We ran HISS on MoCuAl4 [P4/mmm] and found that its computed bandgap energy is 0.00 eV.